Simulation summary

We ran GW (G0W0@PBE) on RbAu3Se2 (P-3m1) (+3.6% biaxial strain in the (0001) plane, other dimensions held) and found that its calculated E_gap is 2.15 eV. We ran r²SCAN on tetragonal Nb2SiN (No. 123) (+0.75% shear strain between [110] and [001]) and found that its calculated E_gap is 0.00 eV. When rhombohedral AlBAs2 (No. 160) (+3% uniaxial strain along [0001]) is calculated with PBE0@PBE, the calculated E_gap is 1.43 eV. When monoclinic titanium platinum nickel silicide TiPt2NiSi4 (No. 6) (+2.4% biaxial strain in the (010) plane, other dimensions held) is calculated with GGA-PBE, the calculated E_gap is 0.00 eV. We ran HSE on HgInAlTe4 (I-4) (+2.4% uniaxial strain along [110]) and found that its calculated E_gap is 1.62 eV. We ran r²SCAN on tetragonal lead hafnium sulfide Pb3Hf2S7 (No. 139) and found that its calculated E_gap is 0.91 eV. We ran GGA-PBE on monoclinic hafnium zirconium oxide HfZr3O8 (No. 12) and found that its calculated E_gap is 3.66 eV. When K2AgBr3 (P-3m1) is calculated with PBE0, the calculated E_gap is 4.13 eV. In the lab, unstrained TiSi (Pnma) shows a band gap of 0 eV (metallic, no gap). We ran GGA-PBE on B27 titanium monosilicide (+1.5% uniaxial strain along [010]) and found that its calculated E_gap is 0.00 eV. We ran GGA-PBEsol on GaScNAs (P3m1) (on the lattice of GaAlNAs) and found that its calculated E_gap is 0.00 eV. When monoclinic yttrium scandium indium nitride YSc4InN6 (No. 8) (-1% biaxial strain in the (100) plane) is calculated with HSE, the calculated E_gap is 1.47 eV. Experiment gives unstrained ZnSe0.5Te0.5 (alloy, F-43m) a band gap of 2.12 eV. When trigonal Zn2SeTe (No. 156) (+3% shear strain between [1-100] and [0001]) is calculated with WC, the calculated E_gap is 0.43 eV.